r2SCAN meta-GGA gives rhombohedral lanthanum aluminum oxide (R-3c, rhombohedral) (remark: doubtful: it includes the strain energy of another functional's geometry) a ΔE (vs. Imma phase) of 0.03 meV/atom.